Simulation summary

compound; system; functional; remark; result
vitreous SiO2; reaction Si-O + H2O → Si-OH + H-O of one molecule with one Si-O bond, in the reactant complex for cleavage of one typical Si–O bond (length 1.62 Å, Si–O–Si angle 128°, Si center bound to 4 O, departing O to 2 Si); r2SCAN+rVV10; a learned potential made the glass; "interatomic distance from the attacked Si center to the leaving-group O 1.63 Å; Si···O separation of the attacked centre and the guest molecule's O 3.46 Å; r(O_mol···H_transferred) 0.97 Å; internuclear distance r from the migrating H to the leaving-group O 2.17 Å"
amorphous-phase InGaZnO4; "O atom (bonded to 3 In and 1 Zn; 3.69 Å from the defect) at interstitial H (charge -1; as a hydroxyl; nearest metals Ga at 2.4 Å, Zn at 2.6 Å, In at 2.8 Å, Ga at 3.1 Å and Zn at 3.3 Å)"; HSE06 on r2SCAN geometries; "such values missed their lab check; a learned potential made the glass; metals trap two of the electrons, and in HSE06 such forms are almost never as stable as charge +1; includes a lasting rearrangement of the glass"; NQCC C_Q for ¹⁷O -1.53 MHz
otherwise hydrogen-covered silicon (001)-(2×1) surface with SB steps in the nonrebonded configuration; reaction Ge2H6(g) → Ge2H5* + H* (dissociative adsorption) at two neighbouring atoms of a step's edge (bare Si and bare Si), 4.73 nm² surface cell; transition-state theory on r2SCAN+rVV10; "this method missed its lab check on barriers; a barrierless path may exist; a spin crossing wasn't calculated"; "decadic logarithm of the rate per available site in 1/s, from the gas phase over the barrier, at 1 Torr and 400 °C 3.0; decadic logarithm of the rate per available site in 1/s, from the gas phase over the barrier, at 1 Torr and 600 °C 2.8; decadic logarithm of the rate per available site in 1/s, from the gas phase over the barrier, at 1 Torr and 800 °C 2.6; decadic logarithm of the rate per available site in 1/s, from the gas phase over the barrier, at 1 Torr and 1000 °C 2.6; log10 k (s⁻¹) for barrier crossing from the adsorbed state, 400 °C 12.1; log10 k (s⁻¹) for barrier crossing from the adsorbed state, 600 °C 12.2"
the gas-phase reaction Al2(CH3CH(CH2)CH3)6 → 2 Al(CH3CH(CH2)CH3)3; -; ωB97M(2)//PBE0-D3(BJ); not checked against measurements; enthalpy of dissociation at 298 K 67.9 kJ mol⁻¹